DFT results

| Compound | Symmetry | Case | Method | Remark | Result |
|---|---|---|---|---|---|
| ordered Pd2CuIn0.5Ga0.5 | I4/mmm | - | DFT (r2SCAN) | - | density of states within about 0.2 eV of the Fermi level 0.207 states/eV per atom |
| Cd2Sn2Se3Te | Amm2 | on the lattice of Pb2Sn2Se3Te | hybrid DFT (HSE06) | - | density of states within about 0.2 eV of the Fermi level 0.074 states/eV per atom |
| Fe2NiPd3 | C2/m | - | AM05 | - | density of states within about 0.2 eV of the Fermi level 0.940 states/eV per atom; spin polarisation near the Fermi level -69.75 %; largest spin moment on one atom 2.996 μB |
| AlMoNiTa | F-43m | +1.5% uniaxial strain along [001] | DFT-PBEsol | - | density of states within about 0.2 eV of the Fermi level 0.514 states/eV per atom; mean Fermi velocity 2.348 10⁵ m/s; energy relative to the unstrained cell 1.688 meV/atom; uniaxial stress, positive in tension 2.467 GPa |
| Au3Mn2 | I4/mmm | - | DFT-PBEsol | - | density of states within about 0.2 eV of the Fermi level 0.441 states/eV per atom; spin polarisation near the Fermi level -27.69 %; largest spin moment on one atom 3.792 μB |
| PtSi4 | Ccce | at 2.5 GPa | hybrid DFT (HSE06) | - | density of states within about 0.2 eV of the Fermi level 0.054 states/eV per atom |
| FeNi3Rh3 | I4mm | - | hybrid DFT (HSE06) | doubtful: the cell isn't fully relaxed | density of states within about 0.2 eV of the Fermi level 0.561 states/eV per atom; spin polarisation near the Fermi level -52.87 %; largest spin moment on one atom 3.509 μB |
| C4V2WZr | C2/m | - | hybrid DFT (HSE06) | - | density of states within about 0.2 eV of the Fermi level 0.319 states/eV per atom |
| HfSbV | I4/mmm | +0.5% biaxial strain in the (110) plane | DFT-PBEsol | - | density of states within about 0.2 eV of the Fermi level 0.562 states/eV per atom; energy relative to the unstrained cell 1.046 meV/atom; mean in-plane stress, positive in tension 1.724 GPa |
| As3In4 | R-3m | at 4 GPa | optPBE-vdW | - | density of states within about 0.2 eV of the Fermi level 0.451 states/eV per atom |
| MnPt2Sb | I4/mmm | on the lattice of MnRh2Sb | DFT (r2SCAN) | - | density of states within about 0.2 eV of the Fermi level 0.468 states/eV per atom; mean Fermi velocity 4.974 10⁵ m/s; spin polarisation near the Fermi level 4.48 %; largest spin moment on one atom 4.086 μB; orbital moment of the most magnetic element 0.005 μB |
| Ti2Sb2TeSe | Imm2 | at 0.5 GPa | TASK | - | density of states within about 0.2 eV of the Fermi level 0.181 states/eV per atom |
| CaIrGeSn | Cmc21 | at 2 GPa | HISS | - | density of states within about 0.2 eV of the Fermi level 0.258 states/eV per atom |
| V2Pb | I4/mmm | on the lattice of V2Sn | DFT (LDA) | - | density of states within about 0.2 eV of the Fermi level 0.687 states/eV per atom; mean Fermi velocity 2.897 10⁵ m/s |
| Au5GeZn4 | P4/mmm | - | WC | - | density of states within about 0.2 eV of the Fermi level 0.233 states/eV per atom |
| Ag2Cu3 | R-3m | on the lattice of Rh2Cu3 | HSEsol | - | density of states within about 0.2 eV of the Fermi level 0.216 states/eV per atom |